Simulation summary

intermetallic Ti₆Cd₂Cu in Fmmm; HSE; E_f: -0.06 eV atom⁻¹
LiNbIrTl in F-43m; RPA@r²SCAN; E_f: -0.23 eV atom⁻¹
Ga₅P₃Sb₂ in I4̄m2; BEEF-vdW; E_f: -0.26 eV atom⁻¹
Li₂Mg₂AlGaO₆ in C2; HSE; E_f: -2.53 eV atom⁻¹